First-principles data

Task: estimate the DFT (r2SCAN) result for the Ga self-interstitial complexed with Ca at the Ga position (Gaᵢ–Ca(Ga)) in wurtzite GaN in No. 186 (charge 0, atom: Ga with 3 N at 1.90 to 2.17 Å and 5 Ga at 2.21 to 2.68 Å, part of the defect).
Answer: Bader charge of Ga (ground state) 0.83 e and change in the Bader charge of Ga (from the perfect crystal) -0.78 e